Relaxed structures from a DFT study of Ti on Si's site next to interstitial O in SiC (P63mc); 4H polytype, on the C site with 4 Si at 1.88 to 1.90 Å and the Si site with 4 C at 1.88 to 1.89 Å

They can include metastable forms, forms that only their symmetry keeps from distorting, and reference structures, such as a clean host or a free molecule. Many lattices were held, and may come from another functional. Learned potentials proposed many of the starting structures, and made any amorphous part.

A supercell with the defect (80 C, 1 O, 79 Si and 1 Ti atoms), relaxed in r2SCAN:
161
Lattice="-6.1558 10.6622 0 7.6948 -2.6655 -10.0772 -12.3116 -5.3311 0" pbc="T T T"
Si 1.543 -2.665 -10.075
Si 0.003 0.004 -10.073
Ti -4.668 2.635 -10.068
Si 1.561 2.664 -10.071
Si 0.004 5.332 -10.069
Si -1.425 2.643 -9.94
Si -3.039 5.44 -9.942
C -6.156 -5.327 -8.203
C -3.07 -5.33 -8.203
C -7.695 -2.663 -8.198
C -4.61 -2.656 -8.202
C -1.532 -2.66 -8.192
C 1.541 -2.664 -8.184
C 4.617 -2.663 -8.195
C -9.233 0.001 -8.19
C -6.159 0.003 -8.195
C -3.072 0.013 -8.19
C 0.001 0.005 -8.182
C 3.069 0.004 -8.2
C -10.774 2.663 -8.197
C -7.696 2.662 -8.196
C 1.549 2.665 -8.179
C -6.144 5.331 -8.191
C 0.004 5.333 -8.179
C -1.486 2.656 -8.083
C -3.06 5.38 -8.085
C -4.613 2.668 -8.031
Si -4.613 -6.221 -7.586
Si 0.001 -3.554 -7.556
Si -6.154 -3.545 -7.586
Si -3.072 -3.55 -7.579
Si -7.694 -0.888 -7.563
Si -4.615 -0.874 -7.573
Si -1.539 -0.884 -7.555
Si 1.534 -0.889 -7.56
Si 4.604 -0.89 -7.592
Si -9.234 1.777 -7.563
Si 3.085 1.778 -7.56
Si -7.684 4.438 -7.574
Si 1.544 4.443 -7.552
Si -0.001 7.113 -7.558
Si -6.163 1.774 -7.53
Si -3.065 1.784 -7.516
Si 0.032 1.767 -7.504
Si -4.606 4.451 -7.518
Si -1.522 4.453 -7.509
Si -3.075 7.14 -7.512
C -7.733 -6.237 -5.722
C -9.231 -3.556 -5.666
C -6.159 -3.55 -5.701
C -3.076 -3.551 -5.688
C -10.773 -0.889 -5.656
C -7.696 -0.888 -5.669
C -4.619 -0.87 -5.683
C -1.543 -0.889 -5.658
C 1.525 -0.892 -5.667
C -12.317 1.78 -5.663
C -9.236 1.776 -5.669
C -10.774 4.439 -5.701
C -7.682 4.434 -5.683
C -6.16 7.108 -5.66
C -6.17 1.77 -5.637
C -3.065 1.772 -5.626
C 0.017 1.77 -5.624
C -1.535 4.447 -5.627
C -4.619 4.456 -5.627
C -3.087 7.121 -5.634
Si -6.203 -5.356 -5.154
Si -7.692 -2.664 -5.054
Si -4.618 -2.642 -5.102
Si 3.064 -0.007 -5.057
Si -10.771 2.667 -5.054
Si -9.216 5.321 -5.101
Si -10.762 -2.665 -5.025
Si -1.542 -2.666 -5.041
Si -12.307 0.005 -5.026
Si -9.233 0.001 -5.04
Si -6.161 -0.002 -5.033
Si -3.077 0 -5.028
Si -0.003 -0.006 -5.025
Si -7.7 2.663 -5.033
Si -4.618 2.665 -5.033
Si -1.529 2.664 -5.016
Si -6.157 5.334 -5.029
Si -3.08 5.339 -5.019
Si -4.626 8 -5.028
Si -1.549 7.998 -5.045
C -12.394 5.284 -3.32
C -9.256 -5.342 -3.173
C -7.691 -2.663 -3.166
C -4.617 -2.657 -3.213
C -9.231 0.002 -3.152
C -13.867 2.656 -3.164
C -10.768 2.668 -3.165
C -9.227 5.328 -3.211
C -10.767 -2.665 -3.14
C -12.308 0.005 -3.141
C -6.157 -0.01 -3.143
C -3.086 -0.011 -3.142
C -0.01 -0.008 -3.142
C -7.703 2.671 -3.144
C -4.622 2.662 -3.143
C -1.537 2.665 -3.134
C -6.169 5.331 -3.142
C -3.083 5.328 -3.137
C -7.702 7.992 -3.145
C -4.631 7.993 -3.144
Si -10.83 6.188 -2.917
Si -7.723 -4.445 -2.567
Si -12.325 3.533 -2.563
Si -10.782 -4.447 -2.521
Si -12.307 -1.775 -2.514
Si -9.227 -1.775 -2.517
Si -6.149 -1.792 -2.521
Si -3.083 -1.788 -2.516
Si -13.856 0.885 -2.516
Si -10.767 0.892 -2.518
Si -7.694 0.889 -2.518
Si -4.621 0.885 -2.517
Si -1.545 0.885 -2.514
Si -15.399 3.55 -2.526
Si -9.243 3.567 -2.521
Si -6.16 3.554 -2.517
Si -3.082 3.55 -2.515
Si -7.705 6.219 -2.514
Si -4.623 6.217 -2.514
Si -6.164 8.881 -2.511
O -11.214 5.97 -1.358
C -12.322 3.417 -0.687
C -13.976 6.276 -0.69
C -10.801 -4.445 -0.628
C -12.306 -1.772 -0.625
C -9.23 -1.761 -0.625
C -6.134 -1.791 -0.617
C -13.86 0.866 -0.625
C -10.755 0.883 -0.625
C -7.689 0.892 -0.622
C -4.618 0.888 -0.623
C -1.541 0.898 -0.624
C -3.083 3.548 -0.624
C -15.396 3.55 -0.632
C -9.234 3.579 -0.617
C -6.156 3.556 -0.623
C -7.662 6.217 -0.613
C -4.608 6.218 -0.622
C -9.219 8.912 -0.618
C -6.159 8.883 -0.62
C -10.6 6.318 -0.141
Si -10.768 -2.664 -0.011
Si -7.698 -2.66 -0.007
Si -12.305 0.004 -0.009
Si -9.227 0.003 0
Si -3.072 0.017 -0.003
Si -0.014 -0.002 -0.004
Si -13.865 2.638 -0.01
Si -10.768 2.66 -0.005
Si -4.622 2.665 -0.006
Si -1.536 2.672 -0.01
Si -15.422 5.331 -0.011
Si -3.08 5.32 -0.005
Si -4.62 7.994 -0.001
